Calculated properties

Compound; System; Functional; Remark; Result
isolated gold adatom at a B step on Au(111); -; transition-state theory on PBEsol with r2SCAN+rVV10's prefactor; the same calculation in r2SCAN+rVV10 missed its lab check on barriers; "hop-over (roll-over) step-descent rate per path at 25 °C 7.8e+06 s⁻¹; hop-over (roll-over) step-descent rate per path at 100 °C 9e+07 s⁻¹; hop-over (roll-over) step-descent rate per path at 250 °C 1.4e+09 s⁻¹; hop-over (roll-over) step-descent rate per path at 400 °C 6.8e+09 s⁻¹"
InGaZnO₄ in the amorphous state; "Ga atom (bonded to 4 O; 3.65 Å from the defect) at interstitial H (charge -1; as H on metal; nearest metals Zn at 1.7 Å, Zn at 1.8 Å, Ga at 3.0 Å, Ga at 3.0 Å and Zn at 3.2 Å)"; HSE06 on r2SCAN geometries; "such values missed their lab check; a learned potential made the glass; usually not the lowest form at this charge"; NQCC C_Q for Ga-71 -22.1 MHz